Computed values

Calculations on Ba<sub>3</sub>SeTe<sub>2</sub> [P-3m1, #164] with MACE-MPA-0 (machine-learned potential) yield a ΔE<sub>f</sub> of -1.89 eV/atom.
Calculations on SnGeSi [P-3m1] with r2SCAN+SOC yield a ΔE<sub>f</sub> of 0.10 eV/atom.